Task: estimate the r2SCAN+rVV10 result for a surface Rh atom (bonded to 9 Rh, and to Cl of the adsorbate; level with the adsorbate-free surface's top heavy atom; one of 3 alike) beside reacted SiCl2 (split into ClSi (on Rh) and Cl (on Rh)) on clean Rh(111) surface (surface coverage 1.01 nm⁻²) (remark: other products may be lower).
Answer: shortest bond length Rh-Rh 2.63 Å, longest bond length Rh-Rh 2.76 Å and bond length Rh-Cl (to the adsorbate) 2.42 Å